DFT results

Compound; Symmetry; Theory; Result
YPd3Ge2; P6_3/mmc; r2SCAN; "CIELAB lightness L* 79; a* coordinate in CIELAB color space 4; b* 15; C* value in CIELAB color space 16"
Ca11Mn2N10; Cm; r²SCAN shifted to the HSE06 gap; "theoretical absorption onset relative to the band gap 0.00 eV; direct absorption onset at α = 10 μm⁻¹ 3.35 eV; α_dir(589 nm) 0.21 per μm; ideal solar cell efficiency for a 0.5 μm thick absorber with direct absorption only 23.8 %"
Mg4VN4; P-1; r2SCAN; "EFG V_zz (V) -4.19 ×10²¹ V/m²; vanadium electric field gradient (EFG) asymmetry parameter 0.39; magnitude of e²qQ/h at the V site 5.27 MHz; position of the highest-frequency peak in the vanadium NQR spectrum 1.11 MHz"
NiFeTe; P-3m1; r²SCAN+rVV10; "C11 160 GPa; C12 75.7 GPa; C13 18.0 GPa; C33 52.7 GPa; C44 17.6 GPa; C14 11.4 GPa"